- cadmium indium aluminum oxide CdInAlO4 in R3m, rhombohedral, +6.75% shear strain between [11-20] and [0001]: DFT (PBE) total energy per atom referenced to zero strain 4.955 meV/atom, stress in shear 1.854 GPa
- C1 Ge3 Si3 Sn1 in Cm, monoclinic, -1.2% uniaxial strain along [001]: PET-MAD-S 1.6 (machine-learned potential) total energy per atom referenced to zero strain 1.215 meV/atom, axial stress under uniaxial loading (tensile positive) -1.698 GPa